Simulation summary

compound & system & method & result \\
\hline
polar orthorhombic (Pca21) ZrO2 with Se on 3.12% of the anion sites & stress-free, Zr32O62Se2 cell & r²SCAN+rVV10 & effective coordination of Zr atoms 6.5; mean Zr bond length 2.154 Å; effective coordination of O atoms 3.4; mean O bond length 2.150 Å; effective coordination of Se atoms 3.9; mean Se bond length 2.617 Å \\
polar orthorhombic (Pca21) ZrO2 with N on 3.12% of the anion sites and Cl on 3.12% of the anion sites & stress-free, Zr32O60N2Cl2 cell & r²SCAN+rVV10 & effective coordination of Zr atoms 6.6; mean Zr bond length 2.154 Å; effective coordination of O atoms 3.4; mean O bond length 2.152 Å; effective coordination of N atoms 3.8; mean N bond length 2.119 Å \\